formula; symmetry; method; remark; result
Tb2MnSbO7; Imma, #74; r2SCAN+U+rVV10; 4f moments left out; "largest site-resolved magnetic moment 3.41 μ_B; magnetisation μ0M 0.00 T; energy change from FM to the most stable non-FM ordering -1 meV per magnetic atom"
ZnMn2FeO4 (zinc manganese iron oxide); Cmmm, #65; r2SCAN+U; -; "largest site-resolved magnetic moment 4.21 μ_B; magnetisation μ0M 0.00 T; energy change from FM to the most stable non-FM ordering -50 meV per magnetic atom"
K8Ni2Se2Cl7; I4/mmm, #139; DFT (PBE); -; "largest site-resolved magnetic moment 0.81 μ_B; magnetisation μ0M 0.05 T; absolute spin polarisation at the Fermi level 58 %; energy change from FM to the most stable non-FM ordering 0.0 meV per magnetic atom"
TiFeCo4Si2 (titanium iron cobalt silicide); I41/amd, #141; r2SCAN meta-GGA; -; "largest site-resolved magnetic moment 3.10 μ_B; magnetisation μ0M 1.03 T; absolute spin polarisation at the Fermi level 100 %"